Simulation summary

Calculations on an Al atom (bonded to 1 Cl at 2.24 Å and 8 Ti at 2.66 to 3.20 Å; bonded to the added Cl; 0.3 Å into the electrode from the electrode's outer plane) at Cl on O's site (1.9 Å into the amorphous HfO2 from the electrode's outer plane) in a stack of amorphous HfO2 between Ti3AlC(001) electrodes with LAK ΔSCF on r2SCAN geometries (remark: atoms' shifts narrowly missed their lab check; one small model of the interface; the stack's own moments are left out; the frozen core made Al's shifts 12% off in test molecules) yield a core-level Al 2p binding-energy shift (relative to the same atom without the defect) of -0.27 eV. Calculations on the complex formed by a missing O atom and an Y-for-Al substitution in α-Al2O3 [R-3c] (charge 0, atom: Al with 5 O at 1.84 to 2.01 Å, 1.9 Å from the defect) with r2SCAN ΔSCF (remark: such values missed their lab check, which had only other elements) yield a core-level Al 2p binding-energy shift (relative to the perfect crystal) of -0.89 eV, an initial-state part of the Al 2p shift (relative to the perfect crystal) of -0.25 eV and a final-state (screening) part of the Al 2p shift (relative to the perfect crystal) of -0.64 eV. Calculations on an Al atom (bonded to 5 O at 1.75 to 1.98 Å; 2.5 Å from the defect's centre; 2.0 Å into the amorphous Al2O3 from the interface) at an O vacancy with added 2 H (charge +2; 1.0 Å into the amorphous Al2O3 from the interface) in a stack of Al2O3/Si(001) with r2SCAN ΔSCF on HSE06 geometries (remark: atoms' shifts narrowly missed their lab check; one small model of the interface; includes a wider rearrangement of the stack; the passivant doesn't stay bonded at the defect; the frozen core made Al's shifts 12% off in test molecules) yield a core-level Al 2p binding-energy shift (relative to the mean line inside the amorphous Al2O3 without the defect) of 0.17 eV. Calculations on the complex formed by Si at a substitutional site and Al at a substitutional site in diamond (C) (charge +1, atom: Al with 9 C at 1.78 to 2.17 Å and 1 Si at 2.22 Å, part of the defect) with r2SCAN ΔSCF (remark: such values missed their lab check, which had only other elements; one k-point can split like atoms by about 0.3 eV) yield a core-level Al 2p binding-energy shift (relative to Al on C's site at charge -1) of 5.27 eV, an initial-state part of the Al 2p shift (relative to Al on C's site at charge -1) of 5.25 eV and a final-state (screening) part of the Al 2p shift (relative to Al on C's site at charge -1) of 0.02 eV. With r2SCAN ΔSCF, we obtain for the complex formed by a S-for-N substitution and a Ge-for-Al substitution in w-AlN (charge 0, atom: Al with 3 N at 1.85 to 1.86 Å and 1 S at 2.25 Å, 2.2 Å from the defect) (remark: such values missed their lab check, which had only other elements) a core-level Al 2p binding-energy shift (relative to the perfect crystal) of 0.26 eV, an initial-state part of the Al 2p shift (relative to the perfect crystal) of 0.37 eV and a final-state (screening) part of the Al 2p shift (relative to the perfect crystal) of -0.11 eV. Calculations on an Al atom (bonded to 3 O at 1.82 to 1.90 Å and 2 Al at 2.66 to 2.83 Å; 1.2 Å from the defect's centre; 3.7 Å into the amorphous Al2O3 from the interface) at an O vacancy (charge 0; 2.8 Å into the amorphous Al2O3 from the interface) in a stack of Al2O3 on In0.5Ga0.5As(001) with As termination with HSE06 ΔSCF (remark: atoms' shifts narrowly missed their lab check; one small model of the interface; the alloy is an ordered stand-in; the frozen core made Al's shifts 12% off in test molecules; not converged with the cell's size) yield a core-level Al 2p binding-energy shift (relative to the mean line inside the amorphous Al2O3 without the defect) of -0.52 eV. Calculations on an Al atom (bonded to 5 O at 1.71 to 2.08 Å; 3.2 Å from the defect's centre; 0.8 Å into the amorphous Al2O3 from the interface) at an O vacancy (charge +2; 0.1 Å into the amorphous Al2O3 from the interface) in a stack of a-HfO2 on a-Al2O3 with HSE06 ΔSCF (remark: atoms' shifts narrowly missed their lab check; one small model of the interface; includes a wider rearrangement of the stack; atoms move off their sites; a lower structure may be missing; the frozen core made Al's shifts 12% off in test molecules) yield a core-level Al 2p binding-energy shift (relative to the same atom without the defect) of 0.29 eV. Calculations on an Al atom (bonded to 5 O at 1.79 to 2.01 Å and 1 Cl at 2.49 Å; bonded to the added Cl; 3.5 Å into the amorphous Al2O3 from the electrode's outer plane) at interstitial Cl (2.2 Å into the amorphous Al2O3 from the electrode's outer plane) in a stack of Mo(110)/amorphous Al2O3/Mo(110) with an excess of 6.2 O atoms nm⁻² with PBEsol ΔSCF on r2SCAN geometries (remark: atoms' shifts narrowly missed their lab check; one small model of the interface; the stack has a lower, rebuilt form; includes a wider rearrangement of the stack; the shift's zero is unsure by a few tenths of an eV; the frozen core made Al's shifts 12% off in test molecules) yield a core-level Al 2p binding-energy shift (relative to the mean line 3 to 5.5 Å from the metal in the amorphous Al2O3 without the defect) of -0.05 eV, an initial-state part of the Al 2p shift (relative to the mean line 3 to 5.5 Å from the metal in the amorphous Al2O3 without the defect) of 0.30 eV and a final-state (screening) part of the Al 2p shift (relative to the mean line 3 to 5.5 Å from the metal in the amorphous Al2O3 without the defect) of -0.35 eV. Calculations on an Al atom (bonded to 5 O at 1.90 to 1.97 Å and 1 F at 1.91 Å; bonded to the added F; 4.0 Å into the amorphous Al2O3 from the electrode's outer plane) at F on O's site (2.1 Å into the amorphous Al2O3 from the electrode's outer plane) in a stack of TaN(001)/amorphous Al2O3/TaN(001) with an excess of 4.8 O atoms nm⁻² with PBEsol ΔSCF on r2SCAN geometries (remark: atoms' shifts narrowly missed their lab check; one small model of the interface; the stack has a lower, rebuilt form; the shift's zero is unsure by a few tenths of an eV; the frozen core made Al's shifts 12% off in test molecules) yield a core-level Al 2p binding-energy shift (relative to the mean line 3 to 5.5 Å from the metal in the amorphous Al2O3 without the defect) of 0.64 eV, an initial-state part of the Al 2p shift (relative to the mean line 3 to 5.5 Å from the metal in the amorphous Al2O3 without the defect) of 0.58 eV and a final-state (screening) part of the Al 2p shift (relative to the mean line 3 to 5.5 Å from the metal in the amorphous Al2O3 without the defect) of 0.06 eV. With HSE06 ΔSCF, we obtain for an Al atom (bonded to 2 O at 1.77 to 1.94 Å, 1 C at 1.98 Å and 1 Al at 2.62 Å; 1.5 Å from the defect's centre; 1.2 Å into the amorphous Al2O3 from the interface at the C face (000-1) of 4H-SiC) at an O vacancy (charge 0; 1.8 Å into the amorphous Al2O3 from the interface at the C face (000-1) of 4H-SiC) in a stack of Al2O3-covered 4H-SiC(0001) (remark: atoms' shifts narrowly missed their lab check; one small model of the interface; the frozen core made Al's shifts 12% off in test molecules) a core-level Al 2p binding-energy shift (relative to the same atom without the defect) of -0.59 eV. Calculations on an Al atom (bonded to 4 O at 1.76 to 2.02 Å and 1 S at 2.26 Å; bonded to the added S; 0.1 Å into the amorphous InGa3Zn2O8 from the interface) at an O vacancy with added S (charge 0; 0.6 Å into the amorphous Al2O3 from the interface) in a stack of a-Al2O3 on a-InGa3Zn2O8 with HSE06 ΔSCF (remark: atoms' shifts narrowly missed their lab check; one small model of the interface; includes a wider rearrangement of the stack; the frozen core made Al's shifts 12% off in test molecules) yield a core-level Al 2p binding-energy shift (relative to the same atom without the defect) of -0.05 eV. Calculations on an Al atom (bonded to 5 O at 1.79 to 1.94 Å; 2.3 Å from the defect's centre; 5.5 Å into the amorphous Al2O3 from the other interface) at an O vacancy (charge 0; 4.2 Å into the amorphous Al2O3 from the interface) in a stack of amorphous Al2O3 on amorphous In3GaZn2O8 with HSE06 ΔSCF (remark: atoms' shifts narrowly missed their lab check; one small model of the interface; the frozen core made Al's shifts 12% off in test molecules) yield a core-level Al 2p binding-energy shift (relative to the mean line inside the amorphous Al2O3 without the defect) of -0.04 eV.